{"compound": "YAgAu2Ga2", "space_group": "P-3m1", "method": "r²SCAN", "absorption cross section per unit volume of a small sphere in water from 400 to 700 nm [μm²/μm³]": 25, "absorption cross section per unit volume of a small sphere in water from 700 to 1350 nm [μm²/μm³]": 4.4}
{"compound": "LaScW2C3", "space_group": "Cm", "method": "r²SCAN", "imaginary dielectric function ε2 (interband only) at 0.5 eV": 61, "imaginary dielectric function ε2 (interband only) at 0.75 eV": 42, "imaginary dielectric function ε2 (interband only) at 1 eV": 38, "imaginary dielectric function ε2 (interband only) at 1.25 eV": 30, "imaginary dielectric function ε2 (interband only) at 1.5 eV": 21, "imaginary dielectric function ε2 (interband only) at 2 eV": 13}